Computed values

According to HSE06 hybrid DFT, a neutral vacancy on the In sublattice (V_In) in tetragonal ordered Ir₃In₀.₅Al₀.₅ (space group P4/mmm) (32-atom simulation cell, with respect to the elemental phases) (remark: doubtful: it includes the strain energy of another functional's geometry) has an E_form of 2.93 eV.

According to r2SCAN meta-GGA, a neutral vacancy on the Li sublattice (V_Li) in orthorhombic Li₂ZnGeO₄ (space group Pmn2₁) (32-atom simulation cell, with respect to the elemental phases) has an E_form of 5.79 eV.

According to r2SCAN+rVV10, a neutral Ti vacancy (10-fold site) in Ti3Co5 (space group Pbam) (32-atom cell, Ti-rich) (remark: doubtful: it includes the strain energy of another functional's geometry) has an E_form of 2.54 eV.

At the DFT (PBEsol) level, a neutral B interstitial in BaRh2B2 (space group I4/mmm) (25-atom cell, from the pure elements) shows an E_form of 0.99 eV.

According to PET-OMat-S (machine-learned potential), a neutral S-on-Pt antisite in PtSTe (space group C2/m) (36-atom cell, from the pure elements) (remark: doubtful: it includes the strain energy of another functional's geometry) has an E_form of 2.30 eV.

According to SG4, a neutral Zn-on-Mg antisite defect (Zn_Mg) in hexagonal Mg₂Cu₃Zn (space group P6₃/mmc) (36-atom simulation cell, with respect to the elemental phases) (remark: doubtful: it includes the strain energy of another functional's geometry) has an E_form of 0.40 eV.

According to HSE06 hybrid DFT, a neutral vacancy on the Tl sublattice (V_Tl) (5-fold site) in monoclinic Fr₂Tl₃I₅ (space group C2/m) (30-atom simulation cell, with respect to the elemental phases) (remark: doubtful: it includes the strain energy of another functional's geometry) has an E_form of 2.17 eV.

According to r2SCAN meta-GGA, a neutral In-on-As antisite defect (In_As) (site 5 of 5) in trigonal In₆NAs₅ (space group P3m1) (36-atom simulation cell, with respect to the elemental phases) has an E_form of 2.30 eV.

According to DFT-LDA, a neutral Ca vacancy in CaZn2Al2 (space group I4/mmm) (25-atom cell, from the pure elements) (remark: doubtful: it includes the strain energy of another functional's geometry) has an E_form of 3.48 eV.

At the rVV10 level, a neutral vacancy on the S sublattice (V_S) (site 4 of 4) in trigonal Hf₂PtS₄Se₂ (space group P3m1) (36-atom simulation cell, with respect to the elemental phases) (remark: doubtful) shows an E_form of 4.33 eV.

At the SevenNet-l3i5 (machine-learned potential) level, a neutral vacancy on the S sublattice (V_S) (site 4 of 4) in monoclinic Zr₂TiS₄Se₂ (space group Cm) (36-atom simulation cell, with respect to the elemental phases) (remark: doubtful: it includes the strain energy of another functional's geometry) shows an E_form of 2.31 eV.

At the BEEF-vdW level, a neutral vacancy on the Au sublattice (V_Au) in orthorhombic TiAuZnGa (space group Pmmm) (32-atom simulation cell, with respect to the elemental phases) (remark: doubtful: it includes the strain energy of another functional's geometry) shows an E_form of 1.38 eV.